Calculated properties

Calculations on a surface Al atom (bonded to 6 Ni and 2 Al, and to C and Al of the adsorbate; 0.3 Å above the adsorbate-free surface's top heavy atom) beside intact adsorbed AlMe3 on bare NiAl(110) (coverage 1.08 per nm²) with PBEsol ΔSCF on r2SCAN+rVV10 geometries (remark: its lab check passed, but had no case like this) yield an Al 2p3/2 binding energy shift relative to the substrate peak of 0.27 eV. Calculations on a surface Al atom (bonded to 3 O, and to C of the adsorbate; 0.5 Å above the adsorbate-free surface's top heavy atom; one of 2 alike) beside intact adsorbed MgCp2 on bare α-Al2O3 (0001) substrate (surface concentration Γ = 0.73 nm⁻²) with r2SCAN ΔSCF on r2SCAN+rVV10 geometries (remark: its lab check passed, but had no case like this; partly dissociated, with a bond stretched by over 18%) yield an Al 2p3/2 binding energy shift relative to the substrate peak of -0.61 eV, an initial-state contribution to the Al 2p3/2 core-level shift relative to the substrate peak of -0.61 eV and a ΔBE_final(Al 2p3/2) vs. substrate peak of 0.00 eV. With RPBE ΔSCF on r2SCAN+rVV10 geometries, we obtain for a surface Al atom (bonded to 6 Ru and 3 Al, and to Ta of the adsorbate; 0.1 Å below the adsorbate-free surface's top heavy atom) beside reacted Ta(NMe2)5 (split into C8H24N4Ta (on Al and Ru), C2H5N (on Al and Ru) and H (on Ru)) on bare, unpassivated (110) RuAl (surface concentration Γ = 1.00 nm⁻²) (remark: its lab check passed, but had no case like this; other products may be lower) an Al 2p3/2 binding energy shift relative to the substrate peak of 0.11 eV. With PBEsol ΔSCF on r2SCAN+rVV10 geometries, we obtain for a surface Al atom (bonded to 3 N, and to C of the adsorbate; 0.2 Å above the adsorbate-free surface's top heavy atom) beside reacted SiMe4 (split into C3H9Si (on Al and N) and CH3 (on Al)) on bare, unpassivated (10-10) AlN (surface concentration Γ = 1.08 nm⁻²) (remark: its lab check passed, but had no case like this; other products may be lower) an Al 2p3/2 binding energy shift relative to the substrate peak of 0.30 eV. With PBEsol ΔSCF on r2SCAN+rVV10 geometries, we obtain for an Al atom (in C4H10AlO; bonded to O and C, and to O of the surface) of reacted AlMe2(OiPr) (split into C4H10AlO (on O) and CH3 (on Si)) on OH-terminated amorphous SiO2 (4.1 OH nm⁻²) (surface concentration Γ = 0.69 nm⁻²) (remark: not checked against measurements; one small patch, and a learned potential made the glass; the surface is metastable, as it has a lower form; other products may be lower) an Al 2p3/2 core-level shift relative to Al bonded to O and 2 C in gas-phase AlMe2(OiPr) of 0.75 eV.